First-principles data

adsorbed ZrCl₄ on Ge(110):H with every surface Ge site bearing one H, non-dissociative adsorption, θ = 0.74 nm⁻²
functional: r²SCAN+rVV10
deformation energy of the surface: 0.01 eV
deformation energy of the adsorbate: 0.05 eV
interaction energy of the deformed adsorbate and surface: -0.47 eV
nonlocal dispersion term of the adsorption energy: -0.29 eV
zero-point energy change on adsorption: 0.01 eV
highest harmonic wavenumber of the adsorbate: 414 cm-1

SiH2(NHtBu)2 adsorbed on bare hexagonal La2O3(0001), non-dissociative adsorption, θ = 0.83 nm⁻²
functional: r²SCAN+rVV10
deformation energy of the surface: 0.93 eV
deformation energy of the adsorbate: 2.76 eV
interaction energy of the deformed adsorbate and surface: -5.41 eV
nonlocal dispersion term of the adsorption energy: -0.76 eV

atomic N adsorbed on bare α-Al₂O₃(11̄02), 0.82 adsorbates per nm²
functional: r²SCAN+rVV10
deformation energy of the surface: 0.75 eV
interaction energy of the deformed adsorbate and surface: -1.59 eV
nonlocal dispersion term of the adsorption energy: -0.09 eV
zero-point energy change on adsorption: 0.08 eV
highest harmonic wavenumber of the adsorbate: 911 cm-1

GaN(0001) with three F for every four top Ga atoms and adsorbed ZrCl₄, non-dissociative adsorption, θ = 0.95 nm⁻²
functional: r²SCAN+rVV10
remark: the slab has an unscreened polarization field; a bond of the surface opens
deformation energy of the surface: 1.94 eV
deformation energy of the adsorbate: 1.48 eV
interaction energy of the deformed adsorbate and surface: -6.51 eV
nonlocal dispersion term of the adsorption energy: -0.54 eV
zero-point energy change on adsorption: 0.03 eV
highest harmonic wavenumber of the adsorbate: 420 cm-1

Sn(NMe2)4 adsorbed on Si(100)-(2×1), with one F on each dimer atom, non-dissociative adsorption, θ = 0.85 nm⁻²
functional: r²SCAN+rVV10
remark: at best metastable, as a reacted form is lower in r2SCAN+rVV10
deformation energy of the surface: 2.08 eV
deformation energy of the adsorbate: 0.72 eV
interaction energy of the deformed adsorbate and surface: -3.91 eV
nonlocal dispersion term of the adsorption energy: -0.80 eV

CO adsorbed on α-cristobalite SiO2(101) with 4.9 OCH3 per nm², coverage 0.61 per nm², intact
functional: r²SCAN+rVV10
remark: at best metastable, as a reacted form is lower in r2SCAN+rVV10
deformation energy of the surface: 0.05 eV
deformation energy of the adsorbate: 0.00 eV
interaction energy of the deformed adsorbate and surface: -0.19 eV
nonlocal dispersion term of the adsorption energy: -0.13 eV
zero-point energy change on adsorption: 0.02 eV
highest harmonic wavenumber of the adsorbate: 2183 cm-1

H3SiNMe2 adsorbed on the clean Nb(110) surface, non-dissociative adsorption, θ = 0.81 nm⁻²
functional: r²SCAN+rVV10
remark: at best metastable, as a reacted form is lower in r2SCAN+rVV10
deformation energy of the surface: 0.24 eV
deformation energy of the adsorbate: 2.15 eV
interaction energy of the deformed adsorbate and surface: -5.25 eV
nonlocal dispersion term of the adsorption energy: -0.49 eV

SiHCl₃ adsorbed on the clean GaAs(110) surface, non-dissociative adsorption, θ = 0.74 nm⁻²
functional: r²SCAN+rVV10
remark: at best metastable, as a reacted form is lower in r2SCAN+rVV10
deformation energy of the surface: 0.02 eV
deformation energy of the adsorbate: 0.01 eV
interaction energy of the deformed adsorbate and surface: -0.52 eV
nonlocal dispersion term of the adsorption energy: -0.30 eV
zero-point energy change on adsorption: 0.01 eV
highest harmonic wavenumber of the adsorbate: 2322 cm-1

HCOOH on the bare palladium (111) surface, non-dissociative adsorption, θ = 0.95 nm⁻²
functional: r²SCAN+rVV10
deformation energy of the surface: 0.02 eV
deformation energy of the adsorbate: 0.09 eV
interaction energy of the deformed adsorbate and surface: -0.92 eV
nonlocal dispersion term of the adsorption energy: -0.24 eV
zero-point energy change on adsorption: 0.00 eV
highest harmonic wavenumber of the adsorbate: 3072 cm-1

CO adsorbed on the clean TiC(100) surface, non-dissociative adsorption, θ = 0.82 nm⁻²
functional: r²SCAN+rVV10
deformation energy of the surface: 0.63 eV
deformation energy of the adsorbate: 0.14 eV
interaction energy of the deformed adsorbate and surface: -2.43 eV
nonlocal dispersion term of the adsorption energy: -0.13 eV
zero-point energy change on adsorption: 0.10 eV
highest harmonic wavenumber of the adsorbate: 2076 cm-1

EtSH adsorbed on fluorinated bixbyite Y2O3(111), with 9.3 F per nm², coverage 0.52 per nm², intact
functional: r²SCAN+rVV10
remark: one of several forms of this termination
deformation energy of the surface: 0.08 eV
deformation energy of the adsorbate: 0.04 eV
interaction energy of the deformed adsorbate and surface: -0.86 eV
nonlocal dispersion term of the adsorption energy: -0.24 eV

NO adsorbed on θ-TaN(0001), with a full layer of NH in the places of the next N, coverage 1.12 per nm², intact
functional: r²SCAN+rVV10
remark: an idealized termination; a bond of the surface opens
deformation energy of the surface: 1.65 eV
deformation energy of the adsorbate: 0.46 eV
interaction energy of the deformed adsorbate and surface: -2.73 eV
nonlocal dispersion term of the adsorption energy: -0.19 eV
zero-point energy change on adsorption: 0.08 eV
highest harmonic wavenumber of the adsorbate: 1306 cm-1

acetylacetone (enol) adsorbed on bare β-Si3N4(10-10), coverage 0.76 per nm², intact
functional: r²SCAN+rVV10
remark: at best metastable, as a reacted form is lower in r2SCAN+rVV10; a bond of the surface opens
deformation energy of the surface: 2.12 eV
deformation energy of the adsorbate: 3.52 eV
interaction energy of the deformed adsorbate and surface: -9.09 eV
nonlocal dispersion term of the adsorption energy: -0.38 eV

ZnEt2 adsorbed on InP(100)-(2×2), ending in P dimers with one H each, non-dissociative adsorption, θ = 0.72 nm⁻²
functional: r²SCAN+rVV10
deformation energy of the surface: 0.01 eV
deformation energy of the adsorbate: 0.08 eV
interaction energy of the deformed adsorbate and surface: -0.92 eV
nonlocal dispersion term of the adsorption energy: -0.44 eV

CF4 adsorbed on aminated monoclinic HfO2(001), with 3.8 bridging NH2 and 3.8 bridging OH per nm², coverage 0.95 per nm², intact
functional: r²SCAN+rVV10
remark: the surface is metastable, as it has a lower form
deformation energy of the surface: 0.00 eV
deformation energy of the adsorbate: 0.00 eV
interaction energy of the deformed adsorbate and surface: -0.31 eV
nonlocal dispersion term of the adsorption energy: -0.20 eV
zero-point energy change on adsorption: 0.01 eV
highest harmonic wavenumber of the adsorbate: 1247 cm-1

Si2Cl6 adsorbed on fluorinated bixbyite In2O3(111), with 3.4 bridging F per nm², coverage 0.56 per nm², intact
functional: r²SCAN+rVV10
remark: at best metastable, as a reacted form is lower in r2SCAN+rVV10; a bond of the surface opens
deformation energy of the surface: 1.62 eV
deformation energy of the adsorbate: 3.10 eV
interaction energy of the deformed adsorbate and surface: -6.18 eV
nonlocal dispersion term of the adsorption energy: -0.66 eV